{"formula": "gas-phase electron-impact dissociative ionization e + NbOBr2 → NbBr2⁺ + O + 2e", "xc": "r2SCAN-D4//ωB97X-D3(BJ)", "remark": "not checked against measurements", "thermochemical threshold energy at 0 K [eV]": 15.28}